DFT results

At the DFT (r2SCAN) level, platinum at the Σ7 (21$\bar{3}$0)[0001] symmetric tilt grain boundary in hcp ruthenium (substituted for Ru where the boundary is most open, one solute atom per 0.61 nm² of grain boundary) (remark: this method missed its lab check) shows a segregation energy from a substitutional site in bulk Ru (negative if bound) of -0.49 eV.